DFT results

LDA predicts that In2GaP2Sb (Imm2) (remark: doubtful: the gap is so narrow that the bands may be inverted) has a hole mass (harmonic mean over directions) of 0.062 m_e. GLLB-SC predicts that zinc-blende BP (F-43m) has a hole mass (harmonic mean over directions) of 0.282 m_e. LAK predicts that AlB3N2P2 (#160) has a hole mass (harmonic mean over directions) of 0.384 m_e. optB88-vdW gives SrCaPI (#25) a hole mass (harmonic mean over directions) of 0.945 m_e. revPBE predicts that KBiTi2O6 (Fm-3m) (at 2 GPa) (remark: doubtful) has a hole mass (harmonic mean over directions) of 1.403 m_e. r2SCAN gives SrSe2 (#139) a hole mass (harmonic mean over directions) of 0.724 m_e. rev-vdW-DF2 predicts that SbBN2 (#164) has a hole mass (harmonic mean over directions) of 0.594 m_e, a shear modulus (Hill average) of 35.95 GPa, a Young's modulus (Hill average) of 91.91 GPa, an elastic constant C11 of 359.6 GPa and an elastic constant C12 of 119.7 GPa. LDA predicts that BaSnHf2O6 (#123) (P = 5 GPa) (remark: doubtful) has a hole mass (harmonic mean over directions) of 0.783 m_e. r²SCAN+rVV10 predicts that Cs2CaH2Cl2 (#123) (constrained to the Rb2CaH2Cl2 lattice) has a hole mass (harmonic mean over directions) of 2.784 m_e. PBEsol predicts that YScIn2N4 (#6) (under biaxial strain of +1.5% in the (001) plane) has a hole mass (harmonic mean over directions) of 0.668 m_e, an energy relative to the unstrained cell of 6.610 meV/atom and a mean in-plane stress, positive in tension of 5.633 GPa. mBJ predicts that Sn2ZrGeO8 (#25) has a hole mass (harmonic mean over directions) of 2.087 m_e. PBE gives ordered In0.5Al0.125Ga0.375P0.75As0.25 (#6) (-2.4% biaxial (001) strain at constant perpendicular cell length) (remark: doubtful: the gap is so narrow that the bands may be inverted) a hole mass (harmonic mean over directions) of 0.134 m_e. LDA predicts that CaZn3O4 (Amm2) (+2% biaxial strain in the (010) plane, other dimensions held) (remark: doubtful) has a hole mass (harmonic mean over directions) of 0.724 m_e. GFN1-xTB (tight binding) predicts that ordered Ge0.2Si0.8C (#160) (constrained to the SnSi4C5 lattice) has a hole mass (harmonic mean over directions) of 0.875 m_e. PBEsol predicts that ScNbCo2Bi2 (#160) (remark: doubtful) has a hole mass (harmonic mean over directions) of 1.017 m_e. PBEsol gives α-cristobalite-like CO2 (P41212) (-3.6% biaxial strain in the (001) plane) a hole mass (harmonic mean over directions) of 1.402 m_e, an energy relative to the unstrained cell of 22.97 meV/atom and a mean in-plane stress, positive in tension of -13.51 GPa.